Q: What does PBEsol on HSE06 geometries give for interstitial H in alpha-quartz GeO2 in P3121 (charge 0, spin 1/2, about C1 symmetry, nucleus: Ge with 4 O at 1.73 to 1.75 Å, 3.21 Å from the atom with the most spin) (remark: this charge is never the stable one)?
A: The quadrupole coupling eQVzz/h of ⁷³Ge is 11.2 MHz and the net spin on the atom (in its Voronoi cell) is 0.019 electrons.